Simulation summary

- Ge2Mg2SeS2Te (Cm): PET-MAD-S 1.6 (machine-learned potential) bulk modulus K 47 GPa
- nine-layer rhombohedral barium ruthenium trioxide, substitutional Hf on the Ru site (site 1 of 2), 1-in-6 replacement: HSE06 density of states N(E) averaged over approximately E_F ± 0.4 eV 0.317 states/eV per atom